Calculated properties

Compound; Symmetry; Case; Functional; Atomic volume [Å³ per atom]
trigonal Sn3GeS2Se6; P3m1; (0001) in-plane biaxial strain of -0.8%; r2SCAN+D3(BJ); 24.4
tetragonal TaRh; P4/mmm; -; PBEsol; 15.4